Relaxed structures from a DFT study of Cd substituting for Ti at the (11-21)[1-100] symmetric tilt grain boundary in hcp Ti; one Cd atom per 0.25 nm² of boundary, pulled along its normal at 0 K with the lateral lattice held, 36-site bicrystal 5.1 Å across at its narrowest with boundaries 13 Å apart

They can include metastable forms, forms that only their symmetry keeps from distorting, and reference structures, such as a clean host or a free molecule. Many lattices were held, and may come from another functional. Learned potentials proposed many of the starting structures, and made any amorphous part.

A periodic cell (36 Ti atoms), relaxed in PBEsol with the lattice held, which leaves a tensile stress of 15.5 GPa along z:
36
Lattice="5.0243 0 0 2.5122 4.8072 0 0 0 28.5163" pbc="T T T"
Ti 2.484 0.025 0.152
Ti 3.704 2.57 0.986
Ti 0.428 0.512 1.988
Ti 5.817 3.387 2.671
Ti 2.781 1.313 3.558
Ti 3.499 3.902 4.439
Ti 5.315 1.747 5.073
Ti 5.996 4.355 5.893
Ti 2.864 2.23 6.732
Ti 0.895 0.154 7.499
Ti 5.298 2.832 8.345
Ti 3.467 0.636 9.159
Ti 2.771 3.287 9.795
Ti 0.977 1.068 10.679
Ti 5.477 3.803 11.561
Ti 3.333 1.868 12.247
Ti 2.567 4.615 13.248
Ti 1.272 2.352 14.078
Ti 5.041 4.756 14.414
Ti 3.823 2.212 15.249
Ti 7.095 4.267 16.249
Ti 1.707 1.393 16.932
Ti 4.744 3.467 17.822
Ti 4.024 0.882 18.699
Ti 2.215 3.04 19.328
Ti 1.526 0.438 20.149
Ti 4.654 2.56 20.987
Ti 6.638 4.63 21.759
Ti 2.227 1.944 22.606
Ti 4.056 4.144 23.423
Ti 4.757 1.495 24.053
Ti 6.548 3.719 24.934
Ti 2.049 0.984 25.819
Ti 4.197 2.916 26.504
Ti 4.96 0.166 27.505
Ti 6.252 2.429 28.339

A periodic cell (36 Ti atoms), relaxed in PBEsol with the lattice held, which leaves a tensile stress of 16.8 GPa along z:
36
Lattice="5.0243 0 0 2.5122 4.8072 0 0 0 29.2602" pbc="T T T"
Ti 4.988 4.711 0.173
Ti 3.687 2.444 1.019
Ti 0.432 0.39 2.026
Ti 5.785 3.263 2.717
Ti 2.805 1.206 3.645
Ti 3.477 3.828 4.538
Ti 5.33 1.692 5.21
Ti 5.973 4.324 6.051
Ti 2.878 2.218 6.902
Ti 0.878 0.15 7.698
Ti 5.324 2.854 8.557
Ti 3.448 0.684 9.395
Ti 2.791 3.357 10.07
Ti 0.952 1.171 10.967
Ti 5.507 3.921 11.886
Ti 3.325 1.989 12.583
Ti 2.58 4.739 13.593
Ti 6.3 2.473 14.434
Ti 2.534 0.07 14.798
Ti 3.834 2.337 15.642
Ti 7.09 4.392 16.654
Ti 1.738 1.516 17.345
Ti 4.717 3.574 18.269
Ti 4.045 0.951 19.167
Ti 2.188 3.085 19.841
Ti 1.55 0.45 20.68
Ti 4.648 2.557 21.534
Ti 6.639 4.629 22.328
Ti 2.197 1.928 23.182
Ti 4.073 4.098 24.02
Ti 4.727 1.424 24.699
Ti 6.571 3.605 25.596
Ti 2.015 0.855 26.516
Ti 4.192 2.789 27.215
Ti 4.941 0.043 28.221
Ti 1.223 2.309 29.058

A periodic cell (36 Ti atoms), relaxed in PBEsol with the lattice held, which leaves a tensile stress of 17.8 GPa along z:
36
Lattice="5.0243 0 0 2.5122 4.8072 0 0 0 30.0041" pbc="T T T"
Ti 4.989 4.595 0.231
Ti 3.651 2.329 1.075
Ti 0.413 0.271 2.061
Ti 5.761 3.129 2.783
Ti 2.835 1.083 3.735
Ti 3.448 3.757 4.635
Ti 5.345 1.642 5.366
Ti 5.944 4.311 6.214
Ti 2.873 2.214 7.072
Ti 0.875 0.145 7.898
Ti 5.348 2.859 8.763
Ti 3.425 0.727 9.612
Ti 2.814 3.423 10.345
Ti 0.916 1.29 11.247
Ti 5.525 4.052 12.195
Ti 3.336 2.103 12.918
Ti 0.096 0.045 13.907
Ti 6.295 2.586 14.749
Ti 2.527 0.182 15.231
Ti 3.864 2.448 16.075
Ti 7.103 4.506 17.065
Ti 1.754 1.648 17.784
Ti 4.684 3.695 18.734
Ti 4.068 1.022 19.637
Ti 2.169 3.136 20.367
Ti 1.575 0.464 21.215
Ti 4.643 2.56 22.077
Ti 6.641 4.628 22.902
Ti 2.169 1.914 23.765
Ti 4.09 4.048 24.613
Ti 4.702 1.353 25.346
Ti 6.6 3.486 26.247
Ti 1.993 0.724 27.195
Ti 4.179 2.674 27.918
Ti 7.417 4.735 28.905
Ti 1.222 2.192 29.746

A periodic cell (36 Ti atoms), relaxed in PBEsol with the lattice held, which leaves a tensile stress of 18.6 GPa along z:
36
Lattice="5.0243 0 0 2.5122 4.8072 0 0 0 30.748" pbc="T T T"
Ti 5.003 4.474 0.277
Ti 3.62 2.218 1.133
Ti 0.412 0.162 2.1
Ti 5.731 3.017 2.866
Ti 2.863 0.984 3.832
Ti 3.428 3.694 4.737
Ti 5.353 1.593 5.518
Ti 5.914 4.29 6.372
Ti 2.878 2.208 7.239
Ti 0.863 0.151 8.101
Ti 5.366 2.878 8.975
Ti 3.408 0.774 9.828
Ti 2.827 3.482 10.609
Ti 0.878 1.388 11.518
Ti 5.55 4.163 12.484
Ti 3.332 2.21 13.245
Ti 0.12 0.155 14.219
Ti 6.284 2.703 15.074
Ti 2.515 0.299 15.65
Ti 3.891 2.557 16.506
Ti 7.102 4.613 17.475
Ti 1.784 1.759 18.239
Ti 4.649 3.789 19.205
Ti 4.084 1.079 20.113
Ti 2.159 3.181 20.892
Ti 1.598 0.482 21.744
Ti 4.636 2.564 22.615
Ti 6.65 4.621 23.476
Ti 2.145 1.892 24.346
Ti 4.105 3.997 25.203
Ti 4.686 1.287 25.984
Ti 6.633 3.383 26.891
Ti 1.966 0.608 27.859
Ti 4.182 2.562 28.618
Ti 7.395 4.614 29.591
Ti 1.23 2.068 30.448

A periodic cell (36 Ti atoms), relaxed in PBEsol with the lattice held, which leaves a tensile stress of 19.3 GPa along z:
36
Lattice="5.0243 0 0 2.5122 4.8072 0 0 0 31.4919" pbc="T T T"
Ti 5.029 4.345 0.318
Ti 3.582 2.11 1.182
Ti 0.414 0.065 2.136
Ti 5.677 2.926 2.958
Ti 2.892 0.909 3.931
Ti 3.41 3.652 4.84
Ti 5.35 1.561 5.666
Ti 5.884 4.28 6.522
Ti 2.886 2.217 7.403
Ti 0.84 0.176 8.301
Ti 5.38 2.921 9.185
Ti 3.393 0.837 10.048
Ti 2.824 3.556 10.861
Ti 0.844 1.489 11.785
Ti 5.6 4.274 12.767
Ti 3.301 2.341 13.551
Ti 5.142 0.317 14.544
Ti 6.291 2.857 15.421
Ti 2.475 0.428 16.068
Ti 3.931 2.661 16.93
Ti 7.096 4.708 17.882
Ti 1.831 1.848 18.708
Ti 4.621 3.864 19.677
Ti 4.099 1.123 20.586
Ti 2.16 3.215 21.413
Ti 1.626 0.496 22.268
Ti 4.627 2.56 23.148
Ti 6.667 4.603 24.05
Ti 2.126 1.858 24.929
Ti 4.115 3.941 25.793
Ti 4.684 1.222 26.609
Ti 6.663 3.289 27.53
Ti 1.912 0.505 28.51
Ti 4.208 2.44 29.297
Ti 2.362 4.465 30.287
Ti 1.221 1.921 31.166

A periodic cell (36 Ti atoms), relaxed in PBEsol with the lattice held, which leaves a tensile stress of 18.6 GPa along z:
36
Lattice="5.0243 0 0 2.5122 4.8072 0 0 0 32.2358" pbc="T T T"
Ti 5.868 1.713 0.001
Ti 5.116 4.318 0.602
Ti 3.401 2.121 1.492
Ti 2.771 4.798 2.247
Ti 5.683 2.777 3.12
Ti 2.791 0.759 4.099
Ti 3.298 3.486 4.933
Ti 5.219 1.368 5.746
Ti 5.819 4.051 6.572
Ti 2.779 1.965 7.457
Ti 3.232 4.728 8.326
Ti 5.25 2.658 9.181
Ti 3.313 0.567 10.092
Ti 2.795 3.354 10.938
Ti 5.297 1.538 11.988
Ti 5.919 4.255 13.016
Ti 3.102 2.518 13.644
Ti 4.9 0.82 15.168
Ti 1.639 3.055 16.118
Ti 2.392 0.45 16.724
Ti 4.107 2.647 17.609
Ti 7.25 4.778 18.366
Ti 1.827 1.992 19.241
Ti 4.72 4.007 20.217
Ti 4.211 1.282 21.053
Ti 2.291 3.4 21.865
Ti 1.693 0.716 22.69
Ti 4.729 2.8 23.578
Ti 4.278 0.036 24.447
Ti 2.265 2.109 25.298
Ti 4.197 4.203 26.211
Ti 4.716 1.417 27.053
Ti 2.211 3.23 28.103
Ti 1.591 0.513 29.133
Ti 4.412 2.257 29.759
Ti 2.607 3.947 31.283

A periodic cell (36 Ti atoms), relaxed in PBEsol with the lattice held, which leaves a tensile stress of 19.2 GPa along z:
36
Lattice="5.0243 0 0 2.5122 4.8072 0 0 0 32.9797" pbc="T T T"
Ti 5.805 1.606 0.041
Ti 5.127 4.227 0.644
Ti 3.372 2.033 1.566
Ti 2.778 4.72 2.3
Ti 5.659 2.704 3.191
Ti 2.792 0.703 4.204
Ti 3.281 3.441 5.035
Ti 5.207 1.333 5.861
Ti 5.798 4.025 6.707
Ti 2.809 1.966 7.605
Ti 3.169 4.767 8.512
Ti 5.249 2.731 9.391
Ti 3.303 0.665 10.32
Ti 2.794 3.47 11.201
Ti 5.267 1.679 12.228
Ti 5.927 4.395 13.265
Ti 3.091 2.669 13.913
Ti 4.87 0.988 15.548
Ti 1.708 3.165 16.533
Ti 2.385 0.544 17.135
Ti 4.141 2.736 18.057
Ti 4.735 0.049 18.793
Ti 1.852 2.065 19.684
Ti 4.721 4.068 20.695
Ti 4.232 1.329 21.524
Ti 2.305 3.439 22.351
Ti 1.713 0.746 23.198
Ti 4.703 2.807 24.095
Ti 4.343 0.004 25
Ti 2.263 2.041 25.881
Ti 4.209 4.107 26.809
Ti 4.717 1.302 27.691
Ti 2.245 3.093 28.719
Ti 1.584 0.376 29.756
Ti 4.42 2.103 30.405
Ti 2.642 3.783 32.039

A periodic cell (36 Ti atoms), relaxed in PBEsol with the lattice held, which leaves a tensile stress of 18.2 GPa along z:
36
Lattice="5.0243 0 0 2.5122 4.8072 0 0 0 31.8639" pbc="T T T"
Ti 5.093 4.368 0.578
Ti 3.399 2.161 1.463
Ti 0.24 0.026 2.217
Ti 5.673 2.813 3.08
Ti 2.767 0.792 4.049
Ti 3.288 3.511 4.884
Ti 5.2 1.389 5.682
Ti 5.807 4.068 6.501
Ti 2.753 1.975 7.388
Ti 3.23 4.728 8.234
Ti 5.213 2.638 9.069
Ti 3.294 0.519 9.987
Ti 2.764 3.29 10.78
Ti 5.319 1.465 11.836
Ti 5.914 4.182 12.884
Ti 3.087 2.407 13.479
Ti 4.93 0.755 14.976
Ti 1.644 3.004 15.927
Ti 2.424 0.407 16.511
Ti 4.119 2.613 17.395
Ti 7.277 4.747 18.149
Ti 1.846 1.961 19.013
Ti 4.75 3.981 19.981
Ti 4.23 1.261 20.816
Ti 2.317 3.383 21.615
Ti 1.709 0.705 22.433
Ti 4.763 2.798 23.32
Ti 4.285 0.046 24.166
Ti 2.302 2.135 25.001
Ti 4.22 4.254 25.92
Ti 4.751 1.483 26.712
Ti 2.197 3.309 27.769
Ti 1.603 0.591 28.816
Ti 4.431 2.367 29.411
Ti 2.589 4.019 30.907
Ti 5.874 1.77 31.86

A periodic cell (36 Ti atoms), relaxed in PBEsol with the lattice held, which leaves a tensile stress of 18.0 GPa along z:
36
Lattice="5.0243 0 0 2.5122 4.8072 0 0 0 31.6779" pbc="T T T"
Ti 5.096 4.405 0.571
Ti 3.409 2.194 1.453
Ti 0.24 0.056 2.207
Ti 5.682 2.84 3.063
Ti 2.769 0.815 4.027
Ti 3.295 3.53 4.86
Ti 5.203 1.404 5.654
Ti 5.817 4.079 6.468
Ti 2.753 1.981 7.351
Ti 3.245 4.725 8.189
Ti 5.213 2.627 9.017
Ti 3.303 0.499 9.93
Ti 2.769 3.265 10.712
Ti 5.335 1.433 11.771
Ti 5.912 4.152 12.81
Ti 3.091 2.372 13.405
Ti 4.936 0.712 14.884
Ti 1.632 2.97 15.829
Ti 2.428 0.377 16.411
Ti 4.115 2.583 17.283
Ti 7.284 4.722 18.047
Ti 1.843 1.936 18.904
Ti 4.76 3.963 19.857
Ti 4.228 1.252 20.694
Ti 2.32 3.378 21.488
Ti 1.711 0.699 22.3
Ti 4.774 2.798 23.189
Ti 4.278 0.054 24.024
Ti 2.31 2.153 24.85
Ti 4.221 4.279 25.765
Ti 4.753 1.512 26.55
Ti 2.193 3.344 27.61
Ti 1.611 0.626 28.648
Ti 4.433 2.404 29.241
Ti 2.59 4.063 30.725
Ti 5.885 1.808 31.674

A periodic cell (36 Ti atoms), relaxed in RPBE with the lattice held, which leaves a tensile stress of 0.4 GPa along z:
36
Lattice="5.1397 0 0 2.5699 4.9176 0 0 0 25.3664" pbc="T T T"
Ti 2.517 0.437 0.261
Ti 3.775 3.045 0.975
Ti 5.391 0.923 1.815
Ti 6.151 3.717 2.456
Ti 2.74 1.502 3.186
Ti 3.666 4.128 3.902
Ti 5.336 1.89 4.562
Ti 6.225 4.555 5.262
Ti 2.801 2.323 6.003
Ti 1.05 0.122 6.685
Ti 5.339 2.809 7.423
Ti 3.658 0.557 8.126
Ti 2.758 3.236 8.788
Ti 1.114 0.946 9.501
Ti 5.409 3.645 10.233
Ti 3.605 1.517 10.873
Ti 2.653 4.309 11.71
Ti 1.334 2.004 12.426
Ti 5.189 4.465 12.946
Ti 3.934 1.857 13.659
Ti 2.318 3.98 14.497
Ti 1.556 1.189 15.138
Ti 4.967 3.403 15.869
Ti 4.04 0.778 16.585
Ti 2.371 3.017 17.244
Ti 1.482 0.351 17.945
Ti 4.904 2.583 18.686
Ti 6.656 4.783 19.368
Ti 2.367 2.097 20.107
Ti 4.05 4.348 20.809
Ti 4.949 1.668 21.471
Ti 6.593 3.959 22.185
Ti 2.298 1.26 22.916
Ti 4.104 3.388 23.556
Ti 5.053 0.595 24.394
Ti 6.374 2.899 25.11

A periodic cell (36 Ti atoms), relaxed in RPBE with the lattice held, which leaves a tensile stress of 4.6 GPa along z:
36
Lattice="5.1397 0 0 2.5699 4.9176 0 0 0 26.1274" pbc="T T T"
Ti 2.529 0.385 0.226
Ti 3.791 2.996 0.984
Ti 5.448 0.878 1.87
Ti 6.109 3.722 2.529
Ti 2.757 1.513 3.292
Ti 3.656 4.132 4.06
Ti 5.354 1.883 4.681
Ti 6.216 4.541 5.417
Ti 2.833 2.305 6.184
Ti 1.015 0.137 6.883
Ti 5.343 2.819 7.649
Ti 3.635 0.559 8.388
Ti 2.764 3.228 9.008
Ti 1.091 0.928 9.776
Ti 5.449 3.639 10.539
Ti 3.538 1.567 11.2
Ti 2.626 4.367 12.085
Ti 1.318 2.061 12.844
Ti 5.174 4.521 13.286
Ti 3.909 1.911 14.049
Ti 2.249 4.024 14.933
Ti 1.593 1.177 15.592
Ti 4.948 3.388 16.36
Ti 4.049 0.77 17.123
Ti 2.35 3.018 17.741
Ti 1.488 0.362 18.485
Ti 4.867 2.595 19.249
Ti 6.686 4.764 19.946
Ti 2.361 2.083 20.716
Ti 4.069 4.343 21.453
Ti 4.939 1.675 22.071
Ti 6.61 3.975 22.84
Ti 2.253 1.266 23.604
Ti 4.165 3.337 24.262
Ti 5.076 0.536 25.148
Ti 6.383 2.843 25.907

A periodic cell (36 Ti atoms), relaxed in RPBE with the lattice held, which leaves a tensile stress of 7.8 GPa along z:
36
Lattice="5.1397 0 0 2.5699 4.9176 0 0 0 26.8884" pbc="T T T"
Ti 2.547 0.308 0.187
Ti 3.816 2.92 0.987
Ti 5.516 0.808 1.917
Ti 6.067 3.704 2.595
Ti 2.784 1.517 3.396
Ti 3.647 4.13 4.213
Ti 5.378 1.876 4.802
Ti 6.209 4.525 5.571
Ti 2.865 2.291 6.364
Ti 0.988 0.145 7.079
Ti 5.354 2.829 7.871
Ti 3.616 0.561 8.643
Ti 2.778 3.225 9.231
Ti 1.07 0.921 10.046
Ti 5.497 3.651 10.85
Ti 3.477 1.629 11.527
Ti 2.608 4.437 12.457
Ti 1.309 2.13 13.259
Ti 5.163 4.589 13.632
Ti 3.894 1.977 14.433
Ti 2.194 4.088 15.362
Ti 1.644 1.192 16.04
Ti 4.927 3.379 16.841
Ti 4.064 0.766 17.658
Ti 2.333 3.021 18.245
Ti 1.5 0.372 19.015
Ti 4.845 2.605 19.809
Ti 6.723 4.75 20.525
Ti 2.357 2.065 21.316
Ti 4.094 4.334 22.087
Ti 4.933 1.671 22.675
Ti 6.64 3.975 23.49
Ti 2.214 1.245 24.293
Ti 4.232 3.267 24.971
Ti 5.102 0.46 25.9
Ti 6.402 2.767 26.701

A periodic cell (36 Ti atoms), relaxed in RPBE with the lattice held, which leaves a tensile stress of 10.4 GPa along z:
36
Lattice="5.1397 0 0 2.5699 4.9176 0 0 0 27.6494" pbc="T T T"
Ti 2.547 0.229 0.16
Ti 3.822 2.839 0.991
Ti 0.423 0.734 1.966
Ti 6.017 3.663 2.655
Ti 2.808 1.504 3.501
Ti 3.631 4.117 4.353
Ti 5.396 1.868 4.939
Ti 6.192 4.511 5.729
Ti 2.889 2.289 6.543
Ti 0.966 0.152 7.283
Ti 5.369 2.846 8.099
Ti 3.596 0.572 8.887
Ti 2.791 3.24 9.472
Ti 1.043 0.936 10.327
Ti 5.546 3.696 11.171
Ti 3.43 1.707 11.861
Ti 2.6 4.519 12.835
Ti 1.304 2.212 13.665
Ti 5.16 4.671 13.985
Ti 3.885 2.06 14.817
Ti 7.283 4.164 15.792
Ti 1.69 1.235 16.48
Ti 4.899 3.394 17.326
Ti 4.076 0.781 18.179
Ti 2.31 3.03 18.763
Ti 1.514 0.388 19.553
Ti 4.819 2.61 20.368
Ti 6.743 4.747 21.107
Ti 2.338 2.051 21.921
Ti 4.112 4.327 22.712
Ti 4.915 1.658 23.296
Ti 6.663 3.961 24.15
Ti 2.163 1.203 24.995
Ti 4.277 3.193 25.684
Ti 5.106 0.381 26.658
Ti 6.403 2.688 27.489

A periodic cell (36 Ti atoms), relaxed in RPBE with the lattice held, which leaves a tensile stress of 12.3 GPa along z:
36
Lattice="5.1397 0 0 2.5699 4.9176 0 0 0 28.4104" pbc="T T T"
Ti 2.537 0.143 0.146
Ti 3.813 2.752 0.998
Ti 0.444 0.651 2.006
Ti 5.972 3.591 2.701
Ti 2.828 1.46 3.588
Ti 3.608 4.082 4.47
Ti 5.413 1.852 5.075
Ti 6.17 4.495 5.885
Ti 2.904 2.293 6.718
Ti 0.944 0.153 7.484
Ti 5.387 2.869 8.315
Ti 3.574 0.594 9.128
Ti 2.81 3.282 9.732
Ti 1.02 0.988 10.613
Ti 5.585 3.774 11.5
Ti 3.406 1.795 12.196
Ti 2.605 4.61 13.203
Ti 1.311 2.302 14.054
Ti 5.167 4.762 14.351
Ti 3.889 2.151 15.202
Ti 7.26 4.254 16.21
Ti 1.73 1.315 16.904
Ti 4.874 3.447 17.791
Ti 4.094 0.824 18.674
Ti 2.288 3.054 19.281
Ti 1.532 0.41 20.091
Ti 4.799 2.614 20.923
Ti 6.758 4.752 21.688
Ti 2.315 2.039 22.521
Ti 4.129 4.311 23.331
Ti 4.893 1.625 23.938
Ti 6.684 3.918 24.82
Ti 2.118 1.132 25.706
Ti 4.298 3.109 26.402
Ti 5.098 0.293 27.409
Ti 6.392 2.602 28.261

A periodic cell (36 Ti atoms), relaxed in RPBE with the lattice held, which leaves a tensile stress of 13.8 GPa along z:
36
Lattice="5.1397 0 0 2.5699 4.9176 0 0 0 29.1714" pbc="T T T"
Ti 2.523 0.031 0.145
Ti 3.799 2.638 1.009
Ti 0.45 0.537 2.043
Ti 5.931 3.485 2.741
Ti 2.846 1.374 3.664
Ti 3.587 4.02 4.572
Ti 5.433 1.81 5.21
Ti 6.144 4.471 6.039
Ti 2.918 2.289 6.898
Ti 0.921 0.153 7.688
Ti 5.409 2.892 8.529
Ti 3.556 0.63 9.371
Ti 2.831 3.339 10.009
Ti 0.997 1.069 10.908
Ti 5.621 3.874 11.84
Ti 3.39 1.906 12.539
Ti 2.614 4.724 13.569
Ti 1.32 2.413 14.436
Ti 5.175 4.872 14.729
Ti 3.899 2.266 15.594
Ti 7.246 4.366 16.625
Ti 1.768 1.417 17.326
Ti 4.851 3.528 18.253
Ti 4.116 0.877 19.157
Ti 2.268 3.085 19.8
Ti 1.555 0.426 20.635
Ti 4.784 2.61 21.482
Ti 6.769 4.752 22.269
Ti 2.289 2.019 23.117
Ti 4.147 4.275 23.951
Ti 4.869 1.566 24.594
Ti 6.703 3.833 25.498
Ti 2.075 1.028 26.426
Ti 4.306 2.996 27.125
Ti 5.083 0.179 28.156
Ti 6.378 2.49 29.022

A periodic cell (36 Ti atoms), relaxed in RPBE with the lattice held, which leaves a tensile stress of 14.9 GPa along z:
36
Lattice="5.1397 0 0 2.5699 4.9176 0 0 0 29.9324" pbc="T T T"
Ti 5.092 4.817 0.148
Ti 3.793 2.502 1.024
Ti 0.462 0.402 2.063
Ti 5.906 3.357 2.773
Ti 2.882 1.258 3.741
Ti 3.569 3.949 4.659
Ti 5.457 1.763 5.35
Ti 6.126 4.453 6.204
Ti 2.94 2.29 7.067
Ti 0.92 0.16 7.886
Ti 5.446 2.916 8.75
Ti 3.543 0.689 9.605
Ti 2.861 3.42 10.295
Ti 0.98 1.192 11.213
Ti 5.666 4.013 12.182
Ti 3.396 2.053 12.892
Ti 2.636 4.871 13.933
Ti 1.339 2.556 14.81
Ti 2.623 0.097 15.113
Ti 3.919 2.412 15.989
Ti 7.251 4.511 17.031
Ti 1.809 1.556 17.739
Ti 4.834 3.654 18.706
Ti 4.146 0.964 19.627
Ti 2.254 3.148 20.316
Ti 1.59 0.456 21.173
Ti 4.774 2.618 22.04
Ti 6.794 4.747 22.854
Ti 2.272 1.994 23.717
Ti 4.172 4.223 24.573
Ti 4.853 1.491 25.259
Ti 6.736 3.719 26.178
Ti 2.051 0.9 27.149
Ti 4.318 2.862 27.856
Ti 5.079 0.043 28.896
Ti 1.237 2.358 29.773

A periodic cell (36 Ti atoms), relaxed in RPBE with the lattice held, which leaves a tensile stress of 15.7 GPa along z:
36
Lattice="5.1397 0 0 2.5699 4.9176 0 0 0 30.6934" pbc="T T T"
Ti 5.084 4.674 0.162
Ti 3.778 2.356 1.044
Ti 0.46 0.255 2.087
Ti 5.865 3.217 2.812
Ti 2.909 1.133 3.814
Ti 3.543 3.871 4.75
Ti 5.475 1.707 5.491
Ti 6.093 4.437 6.361
Ti 2.945 2.289 7.241
Ti 0.907 0.169 8.085
Ti 5.469 2.939 8.966
Ti 3.515 0.751 9.838
Ti 2.879 3.506 10.578
Ti 0.946 1.326 11.513
Ti 5.698 4.157 12.516
Ti 3.392 2.202 13.239
Ti 0.076 0.104 14.284
Ti 6.482 2.703 15.168
Ti 2.626 0.243 15.508
Ti 3.933 2.56 16.39
Ti 7.251 4.661 17.432
Ti 1.845 1.698 18.161
Ti 4.804 3.784 19.159
Ti 4.166 1.047 20.093
Ti 2.234 3.209 20.838
Ti 1.625 0.474 21.707
Ti 4.762 2.617 22.596
Ti 6.804 4.734 23.444
Ti 2.247 1.967 24.316
Ti 4.188 4.162 25.186
Ti 4.832 1.412 25.923
Ti 6.766 3.594 26.855
Ti 2.011 0.763 27.862
Ti 4.319 2.717 28.584
Ti 7.633 4.815 29.628
Ti 1.229 2.216 30.513

A periodic cell (36 Ti atoms), relaxed in RPBE with the lattice held, which leaves a tensile stress of 16.3 GPa along z:
36
Lattice="5.1397 0 0 2.5699 4.9176 0 0 0 31.4544" pbc="T T T"
Ti 5.095 4.574 0.249
Ti 3.732 2.258 1.136
Ti 0.444 0.166 2.143
Ti 5.832 3.109 2.91
Ti 2.954 1.037 3.935
Ti 3.527 3.821 4.866
Ti 5.48 1.668 5.656
Ti 6.076 4.42 6.527
Ti 2.96 2.286 7.413
Ti 0.896 0.181 8.3
Ti 5.489 2.964 9.188
Ti 3.514 0.798 10.057
Ti 2.897 3.561 10.845
Ti 0.907 1.425 11.776
Ti 5.728 4.267 12.798
Ti 3.413 2.291 13.563
Ti 0.125 0.197 14.569
Ti 6.467 2.801 15.456
Ti 2.617 0.345 15.977
Ti 3.976 2.662 16.862
Ti 7.268 4.753 17.871
Ti 1.875 1.813 18.636
Ti 4.761 3.885 19.656
Ti 4.183 1.104 20.591
Ti 2.227 3.256 21.379
Ti 1.634 0.504 22.249
Ti 4.753 2.639 23.138
Ti 6.814 4.745 24.021
Ti 2.221 1.961 24.907
Ti 4.196 4.126 25.78
Ti 4.811 1.361 26.569
Ti 6.806 3.495 27.502
Ti 1.977 0.651 28.525
Ti 4.298 2.624 29.291
Ti 7.587 4.718 30.299
Ti 1.24 2.115 31.184

A periodic cell (36 Ti atoms), relaxed in RPBE with the lattice held, which leaves a tensile stress of 15.5 GPa along z:
36
Lattice="5.1397 0 0 2.5699 4.9176 0 0 0 32.2154" pbc="T T T"
Ti 6.11 1.97 0.067
Ti 5.309 4.641 0.703
Ti 3.595 2.392 1.595
Ti 0.373 0.227 2.356
Ti 5.938 3.08 3.227
Ti 2.974 1.031 4.245
Ti 3.494 3.831 5.079
Ti 5.444 1.671 5.893
Ti 6.094 4.411 6.744
Ti 2.959 2.28 7.597
Ti 0.895 0.174 8.484
Ti 5.48 2.966 9.343
Ti 3.55 0.794 10.197
Ti 2.932 3.554 11.012
Ti 0.889 1.434 11.845
Ti 5.623 4.298 12.858
Ti 3.483 2.231 13.73
Ti 0.262 0.066 14.489
Ti 6.256 2.735 15.382
Ti 2.888 0.488 16.019
Ti 3.673 3.119 16.892
Ti 4.536 0.089 18.437
Ti 2.239 1.813 19.144
Ti 4.182 3.959 20.084
Ti 4.263 0.955 21.2
Ti 2.227 3.038 22.084
Ti 1.593 0.323 22.93
Ti 4.858 2.568 23.761
Ti 6.71 4.808 24.549
Ti 2.266 2.135 25.377
Ti 4.2 4.34 26.224
Ti 4.735 1.505 27.107
Ti 2.247 3.422 28.225
Ti 1.621 0.65 29.165
Ti 4.462 2.376 29.869
Ti 2.752 4.259 31.409

A periodic cell (36 Ti atoms), relaxed in RPBE with the lattice held, which leaves a tensile stress of 16.1 GPa along z:
36
Lattice="5.1397 0 0 2.5699 4.9176 0 0 0 32.9764" pbc="T T T"
Ti 6.066 1.859 0.122
Ti 5.322 4.535 0.775
Ti 3.573 2.298 1.673
Ti 0.369 0.132 2.427
Ti 5.914 2.986 3.324
Ti 2.992 0.954 4.359
Ti 3.482 3.769 5.203
Ti 5.45 1.622 6.042
Ti 6.073 4.38 6.905
Ti 2.977 2.271 7.771
Ti 0.874 0.182 8.694
Ti 5.493 2.992 9.565
Ti 3.538 0.838 10.429
Ti 2.939 3.609 11.27
Ti 0.864 1.506 12.115
Ti 5.644 4.389 13.144
Ti 3.482 2.325 14.042
Ti 0.279 0.16 14.799
Ti 6.235 2.841 15.695
Ti 2.924 0.6 16.35
Ti 3.649 3.259 17.261
Ti 4.529 0.233 18.881
Ti 2.249 1.947 19.62
Ti 4.155 4.09 20.563
Ti 4.288 1.056 21.645
Ti 2.227 3.12 22.596
Ti 1.618 0.375 23.448
Ti 4.825 2.588 24.306
Ti 6.736 4.788 25.147
Ti 2.234 2.084 26.004
Ti 4.194 4.257 26.856
Ti 4.704 1.406 27.805
Ti 2.266 3.288 28.887
Ti 1.601 0.514 29.832
Ti 4.463 2.232 30.57
Ti 2.77 4.119 32.188

A periodic cell (36 Ti atoms), relaxed in RPBE with the lattice held, which leaves a tensile stress of 16.5 GPa along z:
36
Lattice="5.1397 0 0 2.5699 4.9176 0 0 0 31.8349" pbc="T T T"
Ti 5.083 4.502 0.254
Ti 3.727 2.18 1.157
Ti 0.468 0.113 2.184
Ti 5.782 3.076 2.959
Ti 2.977 1.001 3.995
Ti 3.532 3.805 4.934
Ti 5.489 1.654 5.741
Ti 6.073 4.414 6.611
Ti 2.968 2.284 7.498
Ti 0.898 0.184 8.404
Ti 5.506 2.973 9.291
Ti 3.522 0.817 10.156
Ti 2.91 3.584 10.975
Ti 0.886 1.468 11.901
Ti 5.758 4.323 12.92
Ti 3.423 2.346 13.735
Ti 0.154 0.247 14.709
Ti 6.433 2.866 15.592
Ti 2.63 0.434 16.163
Ti 3.966 2.761 17.067
Ti 7.227 4.824 18.108
Ti 1.92 1.858 18.871
Ti 4.73 3.934 19.907
Ti 4.169 1.133 20.851
Ti 2.211 3.281 21.652
Ti 1.63 0.522 22.526
Ti 4.734 2.648 23.413
Ti 6.808 4.747 24.32
Ti 2.197 1.954 25.21
Ti 4.184 4.109 26.077
Ti 4.796 1.341 26.893
Ti 6.817 3.457 27.822
Ti 1.948 0.604 28.841
Ti 4.284 2.58 29.649
Ti 7.557 4.675 30.631
Ti 1.261 2.06 31.517
